DFT results

compound & case & theory & remark & change in oxygen K-edge X-ray absorption onset energy from that of the same atom without the defect [eV] & E_centroid(with defect) − E_centroid(without defect) for the same atom's O K-edge absorption [eV] \\
\hline
amorphous InGaZnO4 of low density (4.75 g/cm³) & O atom (neighbours Ga at 1.80 Å (which has 4 O), Ga at 1.86 Å (4 O), Ga at 2.27 Å (4 O); 2.59 Å from the defect) at an O vacancy (charge 0; the missing O was bonded to 2 In and 1 Ga; nearest metals Ga at 1.4 Å, In at 2.0 Å, In at 2.0 Å, Ga at 3.1 Å and Zn at 3.1 Å) & r2SCAN with half a core hole & such values missed their lab check; a learned potential made the glass & -1.51 & -0.53 \\